DFT results

Cl4MgTl2(001) slab (space group C2/m), film 15.1 angstroms in thickness; MS0 (remark: doubtful: it includes the strain energy of another functional's geometry); surface energy 0.10 J/m²
Cu2HgGeSe2Te2 (space group Fmm2), (110) surface, 6.0 Å film; SevenNet-l3i5 (machine-learned potential); surface energy 0.33 J/m²
Nb5Te(010) slab (space group Cmmm), film 20.6 angstroms in thickness; PET-OMat-S (machine-learned potential); surface energy 2.52 J/m²
BiLaY(100) slab (space group P4/nmm), film 11.5 angstroms in thickness; hybrid DFT (HSE06) (remark: doubtful: it includes the strain energy of another functional's geometry); surface energy 0.95 J/m²
CoGaMo(110) slab (space group F-43m), film 5.9 angstroms in thickness; MACE-MPA-0 (machine-learned potential); surface energy 1.98 J/m²
O4TaZr(001) slab (space group P2_1/c), film 5.3 angstroms in thickness; MACE-MPA-0 (machine-learned potential); surface energy 0.75 J/m²
Li2UN2 (space group P-3m1), (11-20) surface, 3.4 Å film; PET-OMat-S (machine-learned potential); surface energy 0.80 J/m²
CuPY(110) slab (space group I4_1md), film 5.5 angstroms in thickness; MACE-MPA-0 (machine-learned potential); surface energy 1.21 J/m²